r2SCAN+rVV10 gives an isolated MgO(110) slab of 10 cation planes built from the B1 (Fm-3m) phase (2×2 cell, with 2 HCl taken up on each face per 50 Å² cell) (remark: not checked against measurements) a mean cation–anion bond length in cation layer 1 (numbered from the surface, average of the two faces) of 2.128 Å, a mean cation–anion bond length in cation layer 2 (numbered from the surface, average of the two faces) of 2.065 Å, a mean cation–anion bond length in cation layer 3 (numbered from the surface, average of the two faces) of 2.098 Å, a mean cation–anion bond length in cation layer 4 (numbered from the surface, average of the two faces) of 2.091 Å and a mean cation–anion bond length in cation layer 5 (numbered from the surface, average of the two faces) of 2.094 Å. optB88-vdW//rev-vdW-DF2 predicts that the surface dissociation step PH3* + * → PH2* + H* on Co/Si-terminated CoSi(100) (remark: not checked against measurements) has a reaction energy E_rxn, non-interacting separate adsorbates of 0.24 eV. r2SCAN+rVV10 + harmonic transition-state theory on rescaled r2SCAN geometries and vibrations gives migration of the H interstitial in Ni3Si in Pm-3m, #221 (no tunneling, under 1 bar of H2, as if the solution stayed dilute and no compound formed) (remark: not checked against measurements) a common logarithm of the permeability coefficient in atoms per metre per second at 400 °C of 10.4 and a common logarithm of the permeability coefficient in atoms per metre per second at 800 °C of 13.9. scalar-relativistic r2SCAN predicts that an isolated Ti⁰–Ba⁰ atom pair (lowest electronic state found, spin-unrestricted) has a ⟨S²⟩ at 0.3 Å of 0.00, a ⟨S²⟩ at 0.35 Å of 2.00, a ⟨S²⟩ at 0.4 Å of 2.20, a ⟨S²⟩ at 0.45 Å of 2.90, a ⟨S²⟩ at 0.5 Å of 2.01 and a ⟨S²⟩ at 0.6 Å of 2.01. rev-vdW-DF2 predicts that Ir(cyclo[CCHCHCHCH])(CH2CHCHCH2) adsorbed on Ir(211) (remark: this method missed its lab check) has a formation energy with Ir(s), CH4(g) and H2(g) as reference states of 5.85 eV. transition-state theory on HSE06-D3(BJ)//r2SCAN+rVV10 (no better than guessing on published processes) predicts that the initial uptake of bis(2,4-dimethylpentadienyl)ruthenium with no inhibitor on natively oxidised tungsten (modelled by amorphous WO3 with 4.1 OH per square nanometre) against amorphous SiO2 with 4.1 OH per square nanometre (precursor at 10 Pa) (remark: r2SCAN+rVV10 missed its lab check on sticking probabilities; first steps on ideal surfaces, not a film's selectivity; one patch of a glass that a learned potential made; the limits are for a further step that takes 1 s or no time; the slab has a lower form; this approach missed its lab check on selectivity; uptake on SiO2 is rough) has a lower limit of log10 of the uptake rate on oxidized W over that on SiO2 at 150 °C of 0.0 and an upper limit of the common logarithm of the ratio of the uptake rate on oxidized tungsten to that on SiO2 at 150 °C of 9.0. DD-RSH-CAM + a hydrogenic model with r2SCAN's band mass predicts that Hf(Zn) in GaInO4Zn in R3m, #160 (remark: spin-orbit coupling matters here, and is left out; less sure for a partly filled d or f shell; the host's gap may be too wide) has a (2+/+) double donor level above the valence band of 4.36 eV, a (2+/+) double donor level below the conduction band of 0.11 eV, a (+/0) donor level above the valence band of 4.44 eV and a donor ionization energy (+/0) of 0.03 eV. HSE06 gives the V(Ga)–V(N) complex in GaN (net spin 1 μB at charge -1 and 0 μB at charge -2) (remark: the carrier changes its orbital on the way; from an extrapolated curve; such barriers missed their lab check, and real ones can be far lower) a classical barrier to hole trapping by the defect in charge state -2, from configuration-coordinate curves of 0.81 eV. ωB97M-V//ωB97X-D3(BJ) predicts that the gas-phase dissociative ionization e⁻ + P(OMe) → P + OCH3⁺ (rearranged) + 2 e⁻ (remark: not checked against measurements) has an Eth (thermochemical, 0 K) of 10.49 eV. r2SCAN+rVV10 predicts that the etch step (*Ge)(*Si)(*SiCl)SiCl + Cl2(g) → (*Ge)(*Si)SiCl2 + *SiCl2 (Cl2 breaking the Si-Si dimer bond; Ge in place of one of the site's Si neighbours) on Si(100)-(2×1):Cl with one Cl on each dimer atom (1.18 nm² cell) (remark: not checked against measurements) has an adsorption energy before reaction (negative if bound) of -0.18 eV and a reaction energy with the separated reactants as the zero of energy of -1.66 eV. r2SCAN+rVV10 predicts that the reaction C6H13S* + H2O → HexSH + OH* at a full inhibitor layer of hexanethiol (bound by HexSH → C6H13S* + ½ H2; 6.1 per nm²) on bare W(110) (1.48 nm² cell) (remark: this method missed its lab check on layers' densities and losses; the reference surface relaxed to a lower form) has a ΔE, separated reactants → adsorbed products of 0.44 eV, a ΔE_rxn (separated reactants → separated products) of 2.29 eV and an E_des of the gaseous product of 1.85 eV. PBE0-D3(BJ) predicts that the gas-phase reaction SiHMe(OEt)2 + H2O → SiH(OH)(OEt)2 + CH4 (remark: not checked against measurements; the barrier from the reactants' complex may be much higher) has a single-step enthalpy of the transition state relative to separated reactants at 298 K of 153.7 kJ mol⁻¹ and an entropy of activation at 298 K and 1 bar (elementary step, from separated reactants) of -176 J/(mol K). r2SCAN+rVV10//rev-vdW-DF2 gives the step from cyclo[C(CH2CH3)(O)CCCHCH]* and O* (initial state) to cyclo[C(CH2CH3)(O)CCCCH]* and OH* (final state) on the Ru(10-15) facet (remark: the same calculation in rev-vdW-DF2 missed its lab check) a ΔE‡ from the separately adsorbed reactants of 1.90 eV. rev-vdW-DF2 gives SiHF* on Si/Ti-terminated Ti5Si3(0001) (remark: this method missed its lab check; the program warned about an electronic state) a formation energy referenced to gas-phase HF, SiH4 and H2 of -2.57 eV. HSE06 gives GaN (wurtzite), Gd content 25% of cation sites (stress-free, one quasi-random Ga36Gd12N48 cell) (remark: not checked against measurements) a kt² of 6.1 %. r2SCAN+rVV10 predicts that monoclinic (P21/c) Hf0.5Zr0.5O2 with Ca on 3.12% of the cation sites and compensating vacancies on 1.56% of the O sites (clamped to the polar phase's (111) plane at -1% biaxial strain, in its own lowest orientation, one quasi-random Zr16Hf15CaO63 cell) (remark: not checked against measurements; the monoclinic phase is strongly distorted) has a min(apc, bpc, cpc) of 5.064 Å, an intermediate edge length of the pseudocubic cell of 5.163 Å and a longest edge of the pseudocubic cell of 5.366 Å. transition-state theory on rev-vdW-DF2//r2SCAN+rVV10 gives the reaction HfCp(NMe2)3 → Hf(C5H5)(NMe2)2* + NMe2* (HfCp(NMe2)3 = (cyclopentadienyl)tris(dimethylamido)hafnium) at a full inhibitor layer of butylphosphonic acid (bound by BuPO3H2 → PC4H10O3* + ½ H2; 5.4 per nm²) on bare Cu(111) (1.48 nm² cell, gas at 10 Pa) (remark: not checked against measurements; a surface atom is drawn up, over an unknown barrier; from a constrained structure, not a true saddle; its electronic state is in doubt; the inhibitors move aside, over an unknown barrier; with estimated vibrations) a log10 k_fwd (k_fwd in s⁻¹, adsorbed reactant) at 250 °C of -23.8. PBEsol + Boltzmann transport with a constant mean free path gives Nb5Cu4Si4 in I4/m (r2SCAN structure) (remark: not checked against measurements) a transverse orbital magnetoresistance Δρ/ρ at Bλ = 100 T nm (averaged over three axes) of 2.8 %, a transverse orbital magnetoresistance Δρ/ρ at Bλ = 1000 T nm (averaged over three axes) of 62 %, a relative resistivity change from orbital motion in a longitudinal magnetic field, averaged over three axes at Bℓ = 100 T nm of 1.4 % and a relative resistivity change from orbital motion in a longitudinal magnetic field, averaged over three axes at Bℓ = 1000 T nm of 29 %. B2GP-PLYP-D3(BJ)//ωB97X-D3(BJ) gives the gas-phase dissociation EtCOMe → CH3CHC(O)CH3 + H (parent molecule: 2-butanone) (remark: not checked against measurements) a BDE at 0 K of 3.78 eV. r²SCAN gives the Σ7 (321)[-111] symmetric tilt grain boundary in bcc Ta a largest interstitial void radius, measured to the nearest nucleus of 2.05 Å. LDA on r2SCAN+rVV10 geometries predicts that a freestanding (100)-oriented nonpolar Pbcn ZrO2 thin film with a thickness of 6 cation layers (indexed on a 5.0 × 5.6 × 5.2 Å cell, bare) (remark: not checked against measurements) has a bulk energy of the parent phase with respect to monoclinic P21/c bulk of 198.1 meV per cation. r2SCAN ΔSCF on HSE06+D3(BJ) geometries predicts that an O atom (bonded to 3 Hf at 2.06 to 2.11 Å; 1.5 Å into the amorphous HfO2 from the interface) in a stack of single-layer MoS2 with an amorphous HfO2 overlayer (remark: atoms' shifts narrowly missed their lab check; one small model of the interface) has an O 1s binding energy shift relative to the average inside the amorphous HfO2 of -0.16 eV. HISS predicts that regular Si-Si bonding site near the interface of Si(001) with Si4O5N2 (1.0 Å into the Si from interface 1, total charge 0, reaction: Si-Si + HF → Si-F + H-Si) (remark: one path at one site in one model; not checked against measurements) has an activation barrier in the forward direction of 1.57 eV, an energy of the transition state relative to the final state of 2.12 eV and a total-energy change from initial to final state of -0.55 eV. HSE06 gives δ-NbNi3 (r2SCAN structure, axes a < c < b) a vF (Fermi-surface average) of 4.83 ×10⁵ m/s. r²SCAN gives RhZr2 in I4/mcm, #140 (r2SCAN structure) (remark: the lattice has imaginary phonons at 295 K in one or more functionals) an a-axis ρ₀λ figure of merit in the constant-mean-free-path approximation of 10.3 ×10⁻¹⁶ Ω m², a ρλ along the c axis at constant λ of 12.2 ×10⁻¹⁶ Ω m² and a resistivity scaling figure of merit ρλ (constant-λ approximation, from orientation-averaged σ) of 10.8 ×10⁻¹⁶ Ω m². HSE06 predicts that CaGe2Rh2 in I4/mmm, #139 (r2SCAN structure) has a vF (Fermi-surface average) of 8.64 ×10⁵ m/s. HSE06 on r2SCAN+rVV10 geometries predicts that TiO2 (α-PbO2 prototype, 16 f.u.) with 1 Ca-for-Ti and 2 Ta-for-Ti substitutions (lowest arrangement found, stress-free, space group C2) (remark: not checked against measurements; the α-PbO2-type cell's phonons weren't tested) has a calculated VBM–CBM gap of 4.4 eV. r²SCAN gives Nb(Si) in beta-N4Si3 (net spin 0 μB at charge -3 and 1 μB at charge -4, in a metastable form at charge -3) (remark: one charge is never the lowest (negative U); an unsure charge correction; this method missed its lab check) a (3-/4-) transition level above the valence band of 4.37 eV and a (3-/4-) transition level below the conduction band of 0.62 eV. r2SCAN + transition-state theory with r2SCAN vibrations gives Al2Ti in Cmmm (0.2 at.% excess Al, with the a axis shorter than b) (remark: this method missed its lab check on diffusion in compounds; uses lower magnetic states in which it wasn't relaxed; a lower path may exist) a local Arrhenius slope −kB ∂ln D/∂(1/T) at 300 °C for net-transport, non-tracer D of Ti along c of 3.59 eV, a log₁₀(Dc / cm² s⁻¹) for net Ti transport at 100 °C (non-tracer) of -51.5, a log₁₀(Dc / cm² s⁻¹) for net Ti transport at 300 °C (non-tracer) of -34.5, a log₁₀(Dc / cm² s⁻¹) for net Ti transport at 400 °C (non-tracer) of -29.9, a frequency factor D0 for net transport of titanium along c, as distinct from tracer diffusion of 0.001 cm²/s and an activation volume for net-transport (non-tracer) diffusion of Ti along the c axis of 1.05 atomic volumes. r2SCAN on HSE06 geometries predicts that interstitial Cu in alpha-quartz SiO2 in P3221 (charge +2, spin 1/2, about C1 symmetry, nucleus: O with 2 Si at 1.63 to 1.67 Å, 2.4 Å from the atom with the most spin) (remark: in a test radical the isotropic part was over 25% off the all-electron value) has an isotropic ¹⁷O HFCC of -14.3 MHz and an anisotropic part b of the ¹⁷O hyperfine interaction (A∥ = a_iso + 2b) of -4.05 MHz. LAK on r2SCAN geometries gives an O atom (neighbours Ga at 1.81 Å (which has 4 O), Ga at 1.90 Å (4 O), Ga at 2.14 Å (5 O); 2.38 Å from the defect) at an O vacancy (charge +1; the missing O was bonded to 2 Ga and 1 Zn; nearest metals Zn at 1.6 Å, Ga at 1.7 Å, Ga at 3.1 Å, Ga at 3.3 Å and Ga at 3.3 Å) in amorphous Ga-Zn oxide (Ga:Zn = 2:1) (remark: a learned potential made the glass; this form is never the stable one in HSE06) an integrated s spin density within the atom's PAW sphere of 0.006 electrons and a spin-up minus spin-down p occupancy of the atom's PAW sphere of 0.071 electrons. ωB97X-D3(BJ) predicts that gaseous TeF4⁻ (doublet, anion of: tellurium tetrafluoride) has a zero-point vibrational energy of 0.164 eV, a lowest harmonic vibrational wavenumber of 97 1/cm and a highest harmonic vibrational frequency of 514 1/cm.